First-principles data

LDA predicts that the (001) facet of Ru3Co (C2/m) (13.7 Å film) (remark: doubtful: it includes the strain energy of another functional's geometry) has a surface formation energy of 3.65 J m⁻².

SevenNet-l3i5 (machine-learned potential) predicts that MgCd4Zn3O8 (Pm) has a bulk elastic modulus of 109 GPa.